Within PET-OMat-S (machine-learned potential), the Ta-Mo compound Ta<sub>3</sub>Mo<sub>5</sub> (#38) is found to have a shear modulus (Hill average) of 80.80 GPa, a Young's modulus (Hill average) of 216.9 GPa, a Poisson's ratio (Hill average) of 0.342, a longitudinal speed of sound in a polycrystal of 5.136 km/s, a transverse speed of sound in a polycrystal of 2.514 km/s and an elastic Debye temperature of 329.5 K. Ta<sub>2</sub>CTe<sub>2</sub> (#166) was studied in r2SCAN+D3(BJ) (remark: without LO-TO splitting), where its top optical phonon equals 550 cm-1. Within SevenNet-l3i5 (machine-learned potential), the Mg-Ga-Sn compound Mg<sub>6</sub>GaSn (#123) is found to have a shear modulus (Hill average) of 8.38 GPa, a Young's modulus (Hill average) of 23.59 GPa, an elastic constant C11 of 57.80 GPa, an elastic constant C12 of 35.18 GPa, an elastic constant C13 of 34.75 GPa and an elastic constant C33 of 57.29 GPa. Within DFT (LDA), InAl<sub>2</sub>P<sub>2</sub>Sb (#8) (remark: doubtful) is found to have a mean electron mass of 0.34 m_e. manganese gallium nitride (Mn<sub>3</sub>GaN) (#221) was studied in DFT-HSE06, where its energy of formation equals -0.21 eV/atom. Within PET-MAD-S 1.6 (machine-learned potential), calcium zirconium hafnium oxide (CaZrHf<sub>2</sub>O<sub>7</sub>) (#5) (biaxially strained by -1% in the (001) plane) is found to have a lowest optical phonon at the zone centre (negative if imaginary) of 23.49 cm⁻¹. gold cadmium aluminum sulfide (AuCdAlS<sub>3</sub>) (#8) was studied in DFT-r2SCAN, where its energy of formation equals -0.74 eV/atom. Within PET-OMat-S (machine-learned potential), TiVCo2As2 (P-4m2) (remark: without LO-TO splitting) is found to have a top optical phonon of 292 cm-1. the Mo-Ru-Ni compound Mo<sub>6</sub>RuNi (#200) was studied in MACE-MPA-0 (machine-learned potential), where its energy of formation equals 0.04 eV/atom. Within DFT-PBEsol, Rb<sub>2</sub>K<sub>2</sub>Au<sub>4</sub>Se<sub>3</sub>S (#44) is found to have a mean electron mass of 0.37 m_e. BaAs<sub>2</sub>O<sub>4</sub> (#166) was studied in G0W0+BSE, where its binding energy of the lowest direct exciton equals 0.661 eV and its refractive index at 589 nm with excitons equals 2.676. Within DFT (LDA), CuSc2O (R3m) (+1.5% biaxial strain in the (0001) plane) is found to have a density of states within about 0.2 eV of the Fermi level of 0.750 states/eV per atom, a mean Fermi velocity of 2.405 10⁵ m/s, an energy relative to the unstrained cell of 3.497 meV/atom and a mean in-plane stress, positive in tension of 2.912 GPa. Within DFT-r2SCAN, AgAlSnTeS3 (P1) is found to have a hole mass (harmonic mean over directions) of 1.117 m_e, a highest zone-centre vibration of the computed cell of 438.7 cm⁻¹ and an energy of mixing from AgAlSnTe4 and AgAlSnS4 in the I-4 structure of 14.05 meV/atom. Within HSEsol, the Ru-Co-Ni compound Ru<sub>2</sub>Co<sub>2</sub>Ni (#10) (remark: doubtful: the cell isn't fully relaxed) is found to have a net moment of 1.29 μB/atom. gamma-TiCu (P4/nmm) was studied in SevenNet-l3i5 (machine-learned potential), where its lowest optical phonon at the zone centre (negative if imaginary) equals 153.6 cm⁻¹. Within DFT-r2SCAN, calcium chromium fluoride (CaCrF<sub>6</sub>) (#166) is found to have a density of 3.706 g/cm³, a mean distance to the nearest neighbour of 1.909 Å, a lattice constant a of 6.911 Å, a lattice constant c of 6.696 Å and a mean distance from the Ca site to its 12 nearest neighbours of 2.609 Å.